DFT results

Within HSE06 on r²SCAN geometries, an In atom (neighbours O at 2.12, 2.17, 2.21, 2.32 and 2.35 Å; H at 1.87 Å; nearest metal Zn at 3.04 Å; 1.87 Å from the defect) at an O vacancy holding one H (charge 0; as H on metal; the missing O was bonded to 1 In, 1 Ga and 1 Zn; nearest metals In at 1.9 Å, Zn at 2.0 Å, Ga at 2.3 Å, In at 2.8 Å and In at 3.5 Å) in amorphous InGaZnO4 (a-InGaZnO4) (remark: a learned potential made the glass; it may ionize in a larger cell; this form is never the stable one in HSE06) is found to have an integrated s spin density within the atom's PAW sphere of 0.026 electrons, a l = 1 projected spin population in the atom's PAW augmentation sphere of 0.022 electrons and a d contribution to the atomic spin moment inside the PAW sphere of 0.006 electrons.

Within r²SCAN+rVV10, SiMe3(NHSiMe3) adsorbed on amorphous SiO2 with 4.1 Si-CH3 per nm² (coverage 0.69 per nm², intact) (remark: one small patch, and a learned potential made the glass) is found to have a distortion energy of the surface on adsorption of 0.05 eV, an adsorbate distortion energy of 0.02 eV, a ΔE_int of the deformed adsorbate and slab of -0.68 eV and an adsorption energy contribution from nonlocal vdW correlation of -0.46 eV.